Relaxed structures from a DFT study of Si on As's site next to a vacancy of Ga in GaAs (F-43m)

They can include metastable forms, forms that only their symmetry keeps from distorting, and reference structures, such as a clean host or a free molecule. Many lattices were held, and may come from another functional. Learned potentials proposed many of the starting structures, and made any amorphous part.

A supercell with the defect (31 As, 31 Ga and 1 Si atoms, charge -2), relaxed in r2SCAN:
63
Lattice="0 0 -11.3358 11.3362 0 0 0 -11.3362 0" pbc="T T T"
Ga 5.677 -11.326 -11.327
Ga 0.007 -5.655 -11.329
Ga 8.583 -2.737 -11.265
As 10.066 -1.221 -10.007
Si 1.466 -9.865 -9.87
As 7.112 -9.919 -9.918
As 4.213 -7.12 -9.949
As 9.883 -7.072 -9.936
As 1.404 -4.203 -9.932
As 7.091 -4.236 -9.93
As 4.249 -1.438 -9.936
Ga 11.256 -8.574 -8.569
Ga 11.246 -2.771 -8.551
Ga 2.785 -0.028 -8.551
Ga 5.653 -8.523 -8.526
Ga 2.79 -5.678 -8.547
Ga 8.485 -5.66 -8.505
Ga 5.653 -2.845 -8.515
Ga 8.524 -0.076 -8.527
As 4.236 -9.944 -7.1
As 9.874 -9.935 -7.068
As 1.387 -7.119 -7.124
As 7.07 -7.099 -7.089
As 4.229 -4.278 -7.107
As 9.915 -4.25 -7.082
As 1.399 -1.438 -7.087
As 7.071 -1.437 -7.078
Ga 0.008 -11.325 -5.658
Ga 2.81 -8.523 -5.683
Ga 5.659 -5.67 -5.676
Ga 11.315 -5.678 -5.666
Ga 2.822 -2.844 -5.683
Ga 5.677 -0.003 -5.66
Ga 8.488 -8.502 -5.646
Ga 8.514 -2.82 -5.648
As 4.247 -7.099 -4.266
As 4.258 -1.437 -4.265
As 1.418 -9.919 -4.224
As 7.114 -9.945 -4.222
As 9.925 -7.096 -4.227
As 7.09 -4.253 -4.246
As 1.406 -4.236 -4.245
As 9.932 -1.4 -4.215
Ga 2.831 -5.66 -2.851
Ga 11.257 -8.573 -2.762
Ga 5.69 -8.503 -2.849
Ga 8.522 -5.647 -2.815
Ga 5.688 -2.82 -2.822
Ga 0.071 -2.737 -2.753
Ga 2.809 -0.076 -2.812
Ga 8.609 -11.251 -2.727
As 4.268 -9.936 -1.462
As 1.4 -7.072 -1.453
As 7.109 -7.096 -1.412
As 4.254 -4.25 -1.421
As 9.938 -4.203 -1.398
As 7.121 -1.399 -1.404
As 1.329 -1.221 -1.271
As 10.135 -10.08 -1.201
Ga 2.767 -8.574 -0.08
Ga 8.574 -8.574 -0.08
Ga 2.785 -2.771 -0.091
Ga 5.67 -5.679 -0.021

A supercell with the defect (31 As, 31 Ga and 1 Si atoms, charge -2), relaxed in HSE06:
63
Lattice="0 0 -11.3358 11.3362 0 0 0 -11.3362 0" pbc="T T T"
Ga 5.676 -11.329 -11.329
Ga 0.005 -5.657 -11.331
Ga 8.593 -2.73 -11.262
As 10.08 -1.206 -10.016
Si 1.481 -9.852 -9.855
As 7.111 -9.92 -9.92
As 4.21 -7.121 -9.95
As 9.878 -7.073 -9.941
As 1.402 -4.205 -9.934
As 7.097 -4.233 -9.932
As 4.25 -1.445 -9.94
Ga 11.243 -8.568 -8.563
Ga 11.24 -2.773 -8.556
Ga 5.653 -8.525 -8.528
Ga 2.789 -5.676 -8.547
Ga 8.484 -5.662 -8.504
Ga 5.657 -2.846 -8.512
Ga 8.526 -0.079 -8.533
Ga 2.791 -0.046 -8.544
As 4.232 -9.944 -7.104
As 9.871 -9.94 -7.068
As 1.386 -7.121 -7.126
As 7.067 -7.1 -7.091
As 4.229 -4.279 -7.107
As 9.915 -4.251 -7.083
As 1.396 -1.445 -7.086
As 7.072 -1.435 -7.079
Ga 0.007 -11.329 -5.66
Ga 2.808 -8.525 -5.683
Ga 5.66 -5.671 -5.676
Ga 11.319 -5.676 -5.664
Ga 2.824 -2.846 -5.679
Ga 5.675 -0.002 -5.661
Ga 8.487 -8.502 -5.648
Ga 8.514 -2.821 -5.648
As 4.245 -7.1 -4.269
As 4.257 -1.435 -4.264
As 1.416 -9.92 -4.226
As 7.114 -9.945 -4.222
As 9.924 -7.096 -4.228
As 7.088 -4.253 -4.248
As 1.404 -4.233 -4.238
As 9.931 -1.401 -4.215
Ga 2.832 -5.662 -2.852
Ga 11.251 -8.58 -2.763
Ga 5.689 -8.502 -2.849
Ga 8.521 -5.647 -2.815
Ga 5.688 -2.821 -2.822
Ga 2.803 -0.079 -2.81
Ga 8.61 -11.253 -2.726
Ga 0.074 -2.73 -2.743
As 4.268 -9.939 -1.466
As 1.395 -7.073 -1.458
As 7.108 -7.095 -1.412
As 4.253 -4.251 -1.421
As 9.937 -4.203 -1.4
As 7.121 -1.4 -1.405
As 1.321 -1.206 -1.256
As 10.142 -10.091 -1.195
Ga 2.773 -8.568 -0.093
Ga 8.574 -8.58 -0.086
Ga 2.78 -2.773 -0.096
Ga 5.672 -5.676 -0.017

A supercell with the defect (31 As, 31 Ga and 1 Si atoms, charge -2), relaxed in PBEsol:
63
Lattice="0 0 -11.3358 11.3362 0 0 0 -11.3362 0" pbc="T T T"
Ga 5.673 -11.324 -11.325
Ga 0.011 -5.658 -11.325
Ga 8.589 -2.73 -11.265
Si 1.366 -9.939 -9.97
As 4.203 -7.125 -9.953
As 10.092 -1.184 -10.032
As 7.113 -9.916 -9.915
As 9.885 -7.071 -9.933
As 1.402 -4.194 -9.934
As 7.094 -4.228 -9.927
As 4.238 -1.43 -9.937
Ga 11.261 -8.593 -8.586
Ga 11.241 -2.762 -8.556
Ga 2.751 -0.001 -8.585
Ga 5.649 -8.519 -8.526
Ga 2.786 -5.677 -8.55
Ga 8.484 -5.659 -8.502
Ga 5.647 -2.837 -8.517
Ga 8.528 -0.074 -8.528
As 4.219 -9.943 -7.116
As 9.873 -9.931 -7.066
As 1.383 -7.125 -7.133
As 7.071 -7.098 -7.085
As 4.229 -4.277 -7.107
As 9.917 -4.246 -7.082
As 1.399 -1.43 -7.099
As 7.071 -1.434 -7.079
Ga 0.011 -11.324 -5.663
Ga 5.67 -11.327 -5.666
Ga 2.809 -8.519 -5.687
Ga 5.662 -5.666 -5.674
Ga 11.317 -5.682 -5.664
Ga 2.819 -2.837 -5.689
Ga 8.491 -8.499 -5.638
Ga 8.512 -2.817 -5.647
As 4.251 -7.098 -4.265
As 4.257 -1.434 -4.265
As 1.421 -9.917 -4.223
As 7.122 -9.949 -4.214
As 9.937 -7.106 -4.209
As 7.097 -4.253 -4.239
As 1.409 -4.228 -4.242
As 9.936 -1.394 -4.211
Ga 2.834 -5.659 -2.852
Ga 5.699 -8.499 -2.845
Ga 8.528 -5.65 -2.808
Ga 5.689 -2.817 -2.824
Ga 2.808 -0.074 -2.808
Ga 8.626 -11.248 -2.71
Ga 11.263 -8.595 -2.737
Ga 0.071 -2.73 -2.747
As 4.271 -9.931 -1.463
As 1.403 -7.071 -1.452
As 7.127 -7.106 -1.399
As 4.254 -4.247 -1.419
As 9.944 -4.199 -1.392
As 7.125 -1.394 -1.4
As 1.304 -1.184 -1.244
As 10.201 -10.14 -1.135
Ga 2.75 -8.593 -0.075
Ga 8.599 -8.595 -0.073
Ga 2.78 -2.762 -0.095
Ga 5.672 -5.682 -0.019

A supercell with the defect (31 As, 31 Ga and 1 Si atoms, charge -2), relaxed in RPBE:
63
Lattice="0 0 -11.3358 11.3362 0 0 0 -11.3362 0" pbc="T T T"
Ga 5.677 -11.317 -11.317
Ga 0.019 -5.658 -11.316
Ga 8.61 -2.712 -11.257
Si 1.233 -10.055 -10.103
As 4.184 -7.148 -9.967
As 10.135 -1.154 -10.033
As 7.122 -9.911 -9.907
As 9.889 -7.067 -9.924
As 1.41 -4.192 -9.926
As 7.103 -4.221 -9.927
As 4.24 -1.424 -9.931
Ga 2.698 -11.318 -8.638
Ga 11.268 -8.638 -8.627
Ga 2.784 -5.693 -8.552
Ga 5.64 -8.519 -8.529
Ga 8.484 -5.655 -8.494
Ga 5.647 -2.837 -8.513
Ga 11.247 -2.758 -8.547
Ga 8.541 -0.075 -8.525
As 1.369 -7.148 -7.152
As 4.193 -9.952 -7.143
As 9.876 -9.926 -7.06
As 7.064 -7.096 -7.086
As 4.225 -4.283 -7.111
As 9.918 -4.239 -7.073
As 1.405 -1.423 -7.096
As 7.074 -1.433 -7.077
Ga 0.018 -11.317 -5.659
Ga 5.66 -11.317 -5.677
Ga 2.807 -8.519 -5.696
Ga 5.663 -5.659 -5.672
Ga 11.326 -5.688 -5.667
Ga 2.823 -2.836 -5.689
Ga 8.489 -8.49 -5.638
Ga 8.516 -2.807 -5.635
As 4.249 -7.097 -4.271
As 4.26 -1.433 -4.262
As 1.429 -9.911 -4.214
As 7.125 -9.946 -4.211
As 9.94 -7.104 -4.204
As 7.102 -4.251 -4.233
As 1.409 -4.221 -4.234
As 9.945 -1.384 -4.2
Ga 2.842 -5.655 -2.851
Ga 5.698 -8.49 -2.847
Ga 8.535 -5.643 -2.8
Ga 5.701 -2.807 -2.82
Ga 2.811 -0.075 -2.796
Ga 8.641 -11.235 -2.696
Ga 11.266 -8.592 -2.728
Ga 0.079 -2.712 -2.727
As 4.276 -9.926 -1.459
As 1.411 -7.067 -1.447
As 7.132 -7.104 -1.396
As 4.263 -4.239 -1.418
As 9.954 -4.192 -1.382
As 7.136 -1.384 -1.391
As 1.303 -1.154 -1.201
As 10.24 -10.142 -1.097
Ga 2.709 -8.638 -0.068
Ga 8.609 -8.592 -0.07
Ga 2.788 -2.759 -0.089
Ga 5.669 -5.688 -0.011
